compound & space group & system & method & remark & calculated lowest direct bandgap [eV] \\
\hline
Ga2MgGeO6 & R3 & keeping the MgGa2SnO6 lattice & WC & - & 2.180 \\
AgBaSb & P63/mmc & - & PBE0 & doubtful: the step to a band edge, which was taken from another method's bands, may not hold here & 1.790 \\